Ba2Sr6Ca in C2/m, (100) surface, 18.7 Å film / DFT (LDA) / electronic density of states near the Fermi level (within about 0.2 eV): 1.300 states/eV per atom